compound, system, functional, remark, result
amorphous InGaO_x (In/Ga = 1/2), O atom (of those within 4 Å) whose 1s level changes most at an O vacancy (charge +2), LAK on r2SCAN geometries, such values missed their lab check; a learned potential made the glass; some sites include a lasting rearrangement of the glass, "¹⁷O NMR quadrupolar coupling magnitude abs(C_Q), averaged over the 6 sites with 2 O–In and 2 O–Ga bonds each 1.68 MHz; ¹⁷O NMR quadrupolar coupling magnitude abs(C_Q), averaged over the 16 sites with 1 O–In and 2 O–Ga bonds each 4.99 MHz"
amorphous In-Ga oxide (In:Ga = 1:1), O atom (of those within 4 Å) whose 1s level changes most at an O vacancy (charge +2), HSE06 on r2SCAN geometries, such values missed their lab check; a learned potential made the glass; some sites aren't minima in HSE06; some sites include a lasting rearrangement of the glass, "38-site mean of the magnitude of C_Q = eQV_zz/h for O-17 4.14 MHz; lower end of the range of ¹⁷O C_Q magnitudes across 38 sites 1.60 MHz; maximum magnitude of the ¹⁷O quadrupolar coupling constant C_Q over 38 sites 7.18 MHz; ¹⁷O NQCC (C_Q) magnitude scatter (1σ, N = 38 sites) 1.64 MHz; ¹⁷O NMR quadrupolar coupling magnitude abs(C_Q), averaged over the 10 sites with 2 O–In and 1 O–Ga bonds each 5.56 MHz; ¹⁷O NMR quadrupolar coupling magnitude abs(C_Q), averaged over the 3 sites with 2 O–In and 2 O–Ga bonds each 2.81 MHz"